Relaxed structures from a DFT study of SiH2Cl2 adsorbed on Si-terminated TaSi2(10-12) precovered with 9.2 Cl per nm²

They can include metastable forms and reference structures, such as a clean host or a free molecule. Learned potentials proposed many of the starting structures, and made any amorphous part.

A slab (Cl16H2Si61Ta27), relaxed in rev-vdW-DF2 with the first 45 atoms held:
106
Lattice="14.3049 0 0 -4.6427 10.6756 0 0 0 27.5" pbc="T T F"
Si 10.787 1.638 6
Si 6.519 2.264 6.038
Si -0.298 5.197 6
Si 9.74 5.822 6.038
Si 2.923 8.755 6
Si -1.344 9.381 6.038
Si 13.721 0.529 6.488
Si 2.636 4.087 6.488
Si 5.857 7.646 6.488
Ta 8.317 0.564 6.88
Si 4.068 1.101 6.86
Ta 11.538 4.123 6.88
Si 7.289 4.66 6.86
Ta 0.454 7.681 6.88
Si 10.509 8.218 6.86
Ta 0.257 3.004 7.31
Ta 3.478 6.563 7.31
Ta 6.698 10.121 7.31
Ta 1.67 0.107 7.74
Ta 4.891 3.665 7.74
Ta 8.112 7.224 7.74
Si 9.069 3.049 7.759
Si -2.015 6.607 7.759
Si 1.205 10.166 7.759
Si 12.182 1.921 8.132
Si 1.098 5.48 8.132
Si 4.319 9.038 8.132
Si 6.761 2.045 8.581
Si 2.493 2.671 8.62
Si 9.981 5.604 8.581
Si 5.714 6.229 8.62
Si -1.103 9.162 8.581
Si 8.935 9.788 8.62
Si 9.695 0.936 9.069
Si -1.389 4.494 9.069
Si 1.831 8.053 9.069
Si 0.042 1.508 9.442
Si 3.263 5.067 9.442
Si 6.483 8.625 9.442
Ta 4.291 0.971 9.461
Ta 7.512 4.53 9.461
Ta 10.733 8.088 9.461
Ta 10.536 3.411 9.891
Ta -0.548 6.97 9.891
Ta 2.672 10.528 9.891
Ta 0.858 4.051 10.238
Ta 11.944 0.516 10.306
Si 5.057 3.461 10.303
Si 8.269 7.022 10.315
Ta 4.088 7.617 10.307
Si -2.788 10.579 10.353
Si 8.184 2.305 10.682
Si 11.389 5.872 10.684
Si 0.306 9.441 10.704
Si 2.738 2.466 11.106
Si 4.902 10.197 11.14
Si 9.131 9.581 11.223
Si 12.774 3.055 11.323
Si 5.896 6.004 11.26
Si 1.676 6.624 11.257
Si 5.692 1.345 11.725
Si 8.913 4.925 11.673
Si -2.17 8.498 11.755
Ta 6.721 8.549 11.941
Ta 3.496 4.91 11.958
Ta 0.368 1.428 12.065
Si 10.345 2.006 12.146
Si -0.805 5.48 12.142
Si 2.448 9.083 12.159
Ta 6.565 3.767 12.382
Ta 9.759 7.356 12.387
Ta 3.323 0.289 12.509
Ta 7.988 0.863 12.811
Si 1.098 4.277 12.805
Si 11.869 0.339 12.95
Ta 11.116 4.482 12.856
Si 4.408 7.833 12.863
Ta 0.107 8.002 12.876
Si 4.237 2.739 13.181
Si 7.365 6.328 13.239
Si -3.731 9.858 13.233
Si 8.775 3.254 13.609
Si -2.241 6.777 13.688
Si 1.01 10.39 13.702
Si 5.194 9.905 13.811
Si 1.963 2.37 13.929
Cl 3.852 6.192 14.161
Si 13.37 1.543 14.275
Cl 9.358 8.586 14.625
Cl 5.61 3.307 14.82
Cl 12.581 3.516 14.82
Cl -2.126 10.063 14.835
Cl 9.697 4.619 15.047
Cl 0.893 7.333 14.966
Cl 8.437 1.698 15.238
Cl 6.982 6.406 15.308
Cl -2.264 6.839 15.789
Cl 1.045 10.617 15.787
Cl 5.473 9.518 15.852
Cl 1.96 2.72 15.974
Cl 13.48 0.768 16.196
H 10.711 1.993 17.146
Si 10.578 2.741 18.417
Cl 8.739 3.669 18.434
Cl 12.071 4.151 18.501
H 10.675 1.879 19.617

A slab (Cl16H2Si61Ta27), relaxed in rev-vdW-DF2 with the first 45 atoms held:
106
Lattice="14.3049 0 0 -4.6427 10.6756 0 0 0 27.5" pbc="T T F"
Si 10.787 1.638 6
Si 6.519 2.264 6.038
Si -0.298 5.197 6
Si 9.74 5.822 6.038
Si 2.923 8.755 6
Si -1.344 9.381 6.038
Si 13.721 0.529 6.488
Si 2.636 4.087 6.488
Si 5.857 7.646 6.488
Ta 8.317 0.564 6.88
Si 4.068 1.101 6.86
Ta 11.538 4.123 6.88
Si 7.289 4.66 6.86
Ta 0.454 7.681 6.88
Si 10.509 8.218 6.86
Ta 0.257 3.004 7.31
Ta 3.478 6.563 7.31
Ta 6.698 10.121 7.31
Ta 1.67 0.107 7.74
Ta 4.891 3.665 7.74
Ta 8.112 7.224 7.74
Si 9.069 3.049 7.759
Si -2.015 6.607 7.759
Si 1.205 10.166 7.759
Si 12.182 1.921 8.132
Si 1.098 5.48 8.132
Si 4.319 9.038 8.132
Si 6.761 2.045 8.581
Si 2.493 2.671 8.62
Si 9.981 5.604 8.581
Si 5.714 6.229 8.62
Si -1.103 9.162 8.581
Si 8.935 9.788 8.62
Si 9.695 0.936 9.069
Si -1.389 4.494 9.069
Si 1.831 8.053 9.069
Si 0.042 1.508 9.442
Si 3.263 5.067 9.442
Si 6.483 8.625 9.442
Ta 4.291 0.971 9.461
Ta 7.512 4.53 9.461
Ta 10.733 8.088 9.461
Ta 10.536 3.411 9.891
Ta -0.548 6.97 9.891
Ta 2.672 10.528 9.891
Ta 4.071 7.606 10.228
Ta 11.962 0.54 10.268
Si 5.058 3.461 10.309
Ta 0.871 4.039 10.301
Si 8.275 7.007 10.336
Si -2.823 10.592 10.327
Si 8.169 2.319 10.678
Si 11.393 5.871 10.664
Si 0.324 9.413 10.696
Si 1.696 6.663 11.137
Si 12.785 3.108 11.176
Si 5.924 6.003 11.221
Si 2.694 2.449 11.27
Si 9.101 9.556 11.251
Si 4.925 10.192 11.269
Si 5.674 1.369 11.723
Si -2.157 8.468 11.743
Si 8.884 4.925 11.788
Ta 3.53 5.013 11.93
Ta 0.236 1.409 11.976
Si 10.333 1.899 12.105
Si -0.775 5.495 12.132
Ta 6.658 8.465 12.075
Si 2.619 9.056 12.159
Ta 3.299 0.219 12.45
Ta 6.564 3.777 12.379
Ta 9.825 7.311 12.38
Si 12.159 0.124 12.812
Ta 7.943 0.918 12.832
Si 1.208 4.331 12.834
Ta 11.199 4.466 12.803
Si 4.296 7.489 12.836
Ta 0.127 7.976 12.928
Si 4.216 2.875 13.236
Si -3.771 9.859 13.21
Si 7.431 6.381 13.273
Si 1.013 10.298 13.448
Si 2.137 6.481 13.629
Si 12.294 2.178 13.731
Si 8.881 3.204 13.681
Si -2.202 6.878 13.78
Cl 0.828 2.708 14.211
Cl 6.318 5.06 14.624
H -0.302 8.619 14.597
Si 6.008 8.918 14.575
Cl 9.418 0.088 14.808
Cl 9.006 6.78 14.792
Cl 3.099 0.258 14.851
Cl 6.447 0.786 15.049
Cl 11.94 4.909 15.142
Cl 9.748 10.203 15.109
Cl 4.002 3.113 15.316
Si 0.49 7.371 15.445
Cl 4.584 7.698 15.631
Cl -2.57 7.903 15.65
Cl 12.282 1.942 15.803
Cl 8.918 3.358 15.781
Cl 2.21 5.723 15.767
H -0.415 6.45 16.146
Cl 7.131 9.222 16.306
Cl 1.219 8.679 16.863

A slab (Cl16H2Si61Ta27), relaxed in rev-vdW-DF2 with the first 45 atoms held:
106
Lattice="14.3049 0 0 -4.6427 10.6756 0 0 0 27.5" pbc="T T F"
Si 10.787 1.638 6
Si 6.519 2.264 6.038
Si -0.298 5.197 6
Si 9.74 5.822 6.038
Si 2.923 8.755 6
Si -1.344 9.381 6.038
Si 13.721 0.529 6.488
Si 2.636 4.087 6.488
Si 5.857 7.646 6.488
Ta 8.317 0.564 6.88
Si 4.068 1.101 6.86
Ta 11.538 4.123 6.88
Si 7.289 4.66 6.86
Ta 0.454 7.681 6.88
Si 10.509 8.218 6.86
Ta 0.257 3.004 7.31
Ta 3.478 6.563 7.31
Ta 6.698 10.121 7.31
Ta 1.67 0.107 7.74
Ta 4.891 3.665 7.74
Ta 8.112 7.224 7.74
Si 9.069 3.049 7.759
Si -2.015 6.607 7.759
Si 1.205 10.166 7.759
Si 12.182 1.921 8.132
Si 1.098 5.48 8.132
Si 4.319 9.038 8.132
Si 6.761 2.045 8.581
Si 2.493 2.671 8.62
Si 9.981 5.604 8.581
Si 5.714 6.229 8.62
Si -1.103 9.162 8.581
Si 8.935 9.788 8.62
Si 9.695 0.936 9.069
Si -1.389 4.494 9.069
Si 1.831 8.053 9.069
Si 0.042 1.508 9.442
Si 3.263 5.067 9.442
Si 6.483 8.625 9.442
Ta 4.291 0.971 9.461
Ta 7.512 4.53 9.461
Ta 10.733 8.088 9.461
Ta 10.536 3.411 9.891
Ta -0.548 6.97 9.891
Ta 2.672 10.528 9.891
Ta 11.943 0.515 10.304
Si 5.053 3.438 10.304
Ta 0.854 4.066 10.295
Si 8.265 7.022 10.312
Ta 4.089 7.611 10.322
Si -2.781 10.572 10.338
Si 8.183 2.31 10.685
Si 11.35 5.879 10.68
Si 0.311 9.435 10.689
Si 2.706 2.437 11.12
Si 4.901 10.207 11.146
Si 1.7 6.648 11.207
Si 9.149 9.595 11.236
Si 12.803 3.066 11.332
Si 5.888 5.987 11.264
Si 5.71 1.339 11.695
Si 8.891 4.933 11.695
Si -2.219 8.504 11.768
Ta 6.732 8.561 11.936
Ta 0.365 1.413 12.023
Ta 3.488 4.893 11.985
Si -0.855 5.465 12.033
Si 10.347 1.996 12.147
Si 2.46 9.047 12.176
Ta 6.543 3.756 12.395
Ta 9.744 7.363 12.388
Ta 3.39 0.222 12.456
Ta 7.987 0.867 12.82
Ta 0.061 7.985 12.796
Si 11.919 0.371 12.947
Ta 11.107 4.479 12.85
Si 4.445 7.854 12.883
Si 4.16 2.663 13.19
Si 1.16 5.283 13.156
Si 7.374 6.351 13.252
Si -3.676 9.941 13.262
Si 8.76 3.254 13.609
Si -2.253 6.771 13.64
Si 1.774 3.026 13.671
Si 1.064 10.303 13.698
Si 5.242 9.934 13.809
Si 13.443 1.604 14.243
Cl 4.051 6.165 14.187
Cl 9.421 8.636 14.625
Cl 5.565 3.245 14.809
Cl 12.626 3.566 14.79
Cl -2.092 10.249 14.843
Cl 1.017 6.858 14.86
Cl 9.721 4.562 15.065
Cl 8.372 1.659 15.25
Cl 7.08 6.398 15.338
Cl -2.183 6.948 15.738
Cl 1.94 3.14 15.785
Cl 5.544 9.541 15.848
Cl 1.16 10.232 15.796
Cl 13.641 0.871 16.17
H 10.797 1.993 16.985
Si 10.693 2.646 18.308
Cl 12.113 4.129 18.422
Cl 8.814 3.473 18.474
H 10.894 1.712 19.44

A slab (Cl16H2Si61Ta27), relaxed in rev-vdW-DF2 with the first 45 atoms held:
106
Lattice="14.3049 0 0 -4.6427 10.6756 0 0 0 27.5" pbc="T T F"
Si 10.787 1.638 6
Si 6.519 2.264 6.038
Si -0.298 5.197 6
Si 9.74 5.822 6.038
Si 2.923 8.755 6
Si -1.344 9.381 6.038
Si 13.721 0.529 6.488
Si 2.636 4.087 6.488
Si 5.857 7.646 6.488
Ta 8.317 0.564 6.88
Si 4.068 1.101 6.86
Ta 11.538 4.123 6.88
Si 7.289 4.66 6.86
Ta 0.454 7.681 6.88
Si 10.509 8.218 6.86
Ta 0.257 3.004 7.31
Ta 3.478 6.563 7.31
Ta 6.698 10.121 7.31
Ta 1.67 0.107 7.74
Ta 4.891 3.665 7.74
Ta 8.112 7.224 7.74
Si 9.069 3.049 7.759
Si -2.015 6.607 7.759
Si 1.205 10.166 7.759
Si 12.182 1.921 8.132
Si 1.098 5.48 8.132
Si 4.319 9.038 8.132
Si 6.761 2.045 8.581
Si 2.493 2.671 8.62
Si 9.981 5.604 8.581
Si 5.714 6.229 8.62
Si -1.103 9.162 8.581
Si 8.935 9.788 8.62
Si 9.695 0.936 9.069
Si -1.389 4.494 9.069
Si 1.831 8.053 9.069
Si 0.042 1.508 9.442
Si 3.263 5.067 9.442
Si 6.483 8.625 9.442
Ta 4.291 0.971 9.461
Ta 7.512 4.53 9.461
Ta 10.733 8.088 9.461
Ta 10.536 3.411 9.891
Ta -0.548 6.97 9.891
Ta 2.672 10.528 9.891
Ta 11.944 0.515 10.299
Si 5.054 3.438 10.305
Ta 0.854 4.068 10.294
Si 8.265 7.021 10.312
Ta 4.09 7.613 10.323
Si -2.781 10.573 10.339
Si 8.183 2.308 10.688
Si 11.348 5.879 10.68
Si 0.31 9.436 10.689
Si 2.704 2.437 11.12
Si 4.902 10.209 11.147
Si 1.701 6.65 11.208
Si 9.151 9.594 11.233
Si 12.802 3.068 11.332
Si 5.888 5.987 11.266
Si 5.712 1.338 11.697
Si 8.891 4.931 11.697
Si -2.219 8.504 11.768
Ta 6.735 8.562 11.934
Ta 0.358 1.41 12.025
Ta 3.489 4.893 11.983
Si -0.858 5.465 12.031
Si 10.348 1.996 12.151
Si 2.458 9.046 12.175
Ta 6.544 3.754 12.397
Ta 9.743 7.362 12.388
Ta 3.389 0.223 12.457
Ta 7.991 0.863 12.828
Ta 0.06 7.984 12.797
Si 11.943 0.379 12.928
Ta 11.106 4.479 12.853
Si 4.448 7.874 12.892
Si 1.157 5.263 13.143
Si 4.16 2.664 13.19
Si 7.373 6.351 13.251
Si -3.678 9.939 13.263
Si 8.76 3.25 13.615
Si -2.252 6.771 13.641
Si 1.773 3.014 13.678
Si 1.064 10.305 13.698
Si 5.274 9.954 13.812
Cl 4.046 6.168 14.174
Si 13.448 1.611 14.252
Cl 9.417 8.634 14.624
Cl 5.564 3.248 14.809
Cl 12.618 3.567 14.8
Cl -2.094 10.246 14.843
Cl 1.004 6.852 14.859
Cl 9.714 4.568 15.068
Cl 8.393 1.663 15.264
Cl 7.063 6.403 15.333
Cl -2.186 6.952 15.743
Cl 1.935 3.123 15.789
Cl 5.654 9.602 15.84
Cl 1.144 10.248 15.802
Cl 13.612 0.866 16.172
H 3.213 7.994 16.603
Cl 4.179 5.535 17.765
Si 3.209 7.345 17.932
H 1.846 7.095 18.457
Cl 4.216 8.558 19.248

A slab (Cl16H2Si61Ta27), relaxed in rev-vdW-DF2 with the first 45 atoms held:
106
Lattice="14.3049 0 0 -4.6427 10.6756 0 0 0 27.5" pbc="T T F"
Si 10.787 1.638 6
Si 6.519 2.264 6.038
Si -0.298 5.197 6
Si 9.74 5.822 6.038
Si 2.923 8.755 6
Si -1.344 9.381 6.038
Si 13.721 0.529 6.488
Si 2.636 4.087 6.488
Si 5.857 7.646 6.488
Ta 8.317 0.564 6.88
Si 4.068 1.101 6.86
Ta 11.538 4.123 6.88
Si 7.289 4.66 6.86
Ta 0.454 7.681 6.88
Si 10.509 8.218 6.86
Ta 0.257 3.004 7.31
Ta 3.478 6.563 7.31
Ta 6.698 10.121 7.31
Ta 1.67 0.107 7.74
Ta 4.891 3.665 7.74
Ta 8.112 7.224 7.74
Si 9.069 3.049 7.759
Si -2.015 6.607 7.759
Si 1.205 10.166 7.759
Si 12.182 1.921 8.132
Si 1.098 5.48 8.132
Si 4.319 9.038 8.132
Si 6.761 2.045 8.581
Si 2.493 2.671 8.62
Si 9.981 5.604 8.581
Si 5.714 6.229 8.62
Si -1.103 9.162 8.581
Si 8.935 9.788 8.62
Si 9.695 0.936 9.069
Si -1.389 4.494 9.069
Si 1.831 8.053 9.069
Si 0.042 1.508 9.442
Si 3.263 5.067 9.442
Si 6.483 8.625 9.442
Ta 4.291 0.971 9.461
Ta 7.512 4.53 9.461
Ta 10.733 8.088 9.461
Ta 10.536 3.411 9.891
Ta -0.548 6.97 9.891
Ta 2.672 10.528 9.891
Ta 11.943 0.515 10.303
Si 5.053 3.437 10.305
Ta 0.854 4.067 10.296
Si 8.266 7.022 10.312
Ta 4.089 7.611 10.32
Si -2.781 10.573 10.339
Si 8.183 2.309 10.686
Si 11.351 5.879 10.68
Si 0.311 9.436 10.689
Si 2.705 2.437 11.121
Si 4.9 10.208 11.146
Si 1.7 6.648 11.208
Si 9.149 9.595 11.236
Si 12.803 3.066 11.334
Si 5.886 5.985 11.262
Si 5.711 1.338 11.696
Si 8.894 4.931 11.69
Si -2.218 8.505 11.767
Ta 6.731 8.561 11.934
Ta 0.362 1.412 12.025
Ta 3.487 4.892 11.985
Si -0.855 5.464 12.034
Si 10.346 1.998 12.146
Si 2.461 9.048 12.176
Ta 6.546 3.755 12.396
Ta 9.744 7.363 12.388
Ta 3.391 0.222 12.456
Ta 7.989 0.867 12.823
Ta 0.062 7.987 12.796
Si 11.917 0.371 12.944
Ta 11.106 4.481 12.851
Si 4.444 7.854 12.881
Si 4.162 2.663 13.191
Si 1.158 5.28 13.157
Si 7.375 6.348 13.24
Si -3.676 9.94 13.262
Si 8.762 3.258 13.617
Si -2.249 6.772 13.638
Si 1.772 3.024 13.673
Si 1.066 10.306 13.698
Si 5.241 9.932 13.812
Si 13.438 1.601 14.247
Cl 4.044 6.165 14.184
Cl 9.419 8.63 14.627
Cl 5.57 3.243 14.81
Cl 12.608 3.558 14.801
Cl -2.092 10.245 14.843
Cl 1.017 6.865 14.86
Cl 9.717 4.592 15.056
Cl 8.417 1.683 15.255
Cl 7.047 6.415 15.325
Cl -2.179 6.949 15.741
Cl 1.943 3.128 15.786
Cl 5.54 9.539 15.848
Cl 1.168 10.247 15.796
Cl 13.613 0.864 16.171
H 9.54 6.479 17.542
Cl 7.93 4.166 18.207
Si 8.513 6.113 18.547
H 7.311 6.977 18.495
Cl 9.354 6.265 20.414

A slab (Cl14Si60Ta27), relaxed in rev-vdW-DF2 with the first 45 atoms held:
101
Lattice="14.3049 0 0 -4.6427 10.6756 0 0 0 27.5" pbc="T T F"
Si 10.787 1.638 6
Si 6.519 2.264 6.038
Si -0.298 5.197 6
Si 9.74 5.822 6.038
Si 2.923 8.755 6
Si -1.344 9.381 6.038
Si 13.721 0.529 6.488
Si 2.636 4.087 6.488
Si 5.857 7.646 6.488
Ta 8.317 0.564 6.88
Si 4.068 1.101 6.86
Ta 11.538 4.123 6.88
Si 7.289 4.66 6.86
Ta 0.454 7.681 6.88
Si 10.509 8.218 6.86
Ta 0.257 3.004 7.31
Ta 3.478 6.563 7.31
Ta 6.698 10.121 7.31
Ta 1.67 0.107 7.74
Ta 4.891 3.665 7.74
Ta 8.112 7.224 7.74
Si 9.069 3.049 7.759
Si -2.015 6.607 7.759
Si 1.205 10.166 7.759
Si 12.182 1.921 8.132
Si 1.098 5.48 8.132
Si 4.319 9.038 8.132
Si 6.761 2.045 8.581
Si 2.493 2.671 8.62
Si 9.981 5.604 8.581
Si 5.714 6.229 8.62
Si -1.103 9.162 8.581
Si 8.935 9.788 8.62
Si 9.695 0.936 9.069
Si -1.389 4.494 9.069
Si 1.831 8.053 9.069
Si 0.042 1.508 9.442
Si 3.263 5.067 9.442
Si 6.483 8.625 9.442
Ta 4.291 0.971 9.461
Ta 7.512 4.53 9.461
Ta 10.733 8.088 9.461
Ta 10.536 3.411 9.891
Ta -0.548 6.97 9.891
Ta 2.672 10.528 9.891
Ta 0.858 4.051 10.239
Ta 11.944 0.516 10.306
Si 5.057 3.461 10.303
Si 8.269 7.022 10.315
Ta 4.088 7.617 10.306
Si -2.789 10.58 10.353
Si 8.184 2.304 10.683
Si 11.389 5.872 10.685
Si 0.306 9.441 10.704
Si 2.737 2.466 11.106
Si 4.902 10.198 11.139
Si 9.129 9.58 11.223
Si 12.773 3.056 11.325
Si 5.896 6.003 11.259
Si 1.676 6.625 11.257
Si 5.693 1.344 11.725
Si 8.913 4.924 11.672
Si -2.169 8.499 11.753
Ta 6.72 8.549 11.941
Ta 3.496 4.91 11.958
Ta 0.366 1.427 12.067
Si 10.345 2.008 12.146
Si -0.804 5.48 12.143
Si 2.449 9.084 12.158
Ta 6.566 3.766 12.383
Ta 9.76 7.355 12.387
Ta 3.324 0.289 12.508
Ta 7.99 0.863 12.813
Si 1.098 4.274 12.806
Si 11.866 0.337 12.947
Ta 11.115 4.484 12.858
Si 4.407 7.829 12.86
Ta 0.107 8.004 12.875
Si 4.237 2.738 13.179
Si 7.365 6.327 13.237
Si -3.73 9.857 13.231
Si 8.779 3.257 13.615
Si -2.237 6.778 13.688
Si 1.012 10.39 13.7
Si 5.19 9.902 13.811
Si 1.962 2.365 13.928
Cl 3.851 6.191 14.16
Si 13.363 1.54 14.277
Cl 9.36 8.585 14.624
Cl 5.612 3.303 14.819
Cl 12.569 3.513 14.824
Cl -2.123 10.061 14.834
Cl 9.692 4.639 15.048
Cl 0.897 7.338 14.965
Cl 8.475 1.712 15.246
Cl 6.971 6.413 15.304
Cl -2.256 6.841 15.792
Cl 5.46 9.506 15.848
Cl 1.057 10.62 15.784
Cl 1.958 2.708 15.973
Cl 13.455 0.765 16.196
